{"formula": "Co2YB2", "sg": "I4/mmm", "case": "structure optimized with r2SCAN", "xc": "LAK + Boltzmann transport with a constant mean free path", "remark": "not checked against measurements", "three-axis average of the transverse orbital MR at a field-mean free path product of 100 T nm [%]": 0.33, "three-axis average of the transverse orbital MR at a field-mean free path product of 1000 T nm [%]": 13, "relative resistivity change from orbital motion in a longitudinal magnetic field, averaged over three axes at Bℓ = 100 T nm [%]": 0.089, "relative resistivity change from orbital motion in a longitudinal magnetic field, averaged over three axes at Bℓ = 1000 T nm [%]": 2.5}